First-principles data

1. cadmium iodide (CdI₂), freestanding sheet: PBE+D3(BJ) ionisation energy 6.3 eV
2. boron antimonide (BSb), freestanding sheet: HSE06@PBE ionisation energy 4.6 eV
3. Cl₆Mg₂Zn, freestanding sheet: HSE06@PBE ionisation energy 9.0 eV
4. S₃Se₄Sn₂TeZr₂, freestanding sheet: rSCAN (remark: doubtful) ionisation energy 6.2 eV
5. GeSe, sheet, +2% uniaxial strain in its plane, at right angles to a shortest lattice vector: PBEsol ionisation energy 4.3 eV
6. HfTi2Se6, sheet, +2.4% uniaxial strain in its plane, at right angles to a shortest lattice vector: HSEsol (remark: doubtful: the step to a band edge, which was taken from another method's bands, may not hold here) ionisation energy 5.4 eV
7. magnesium bromide (MgBr₂), freestanding sheet: HSE06@PBE ionisation energy 8.1 eV
8. MoS₄W, freestanding sheet, +6% biaxial strain in its plane: PBE ionisation energy 5.6 eV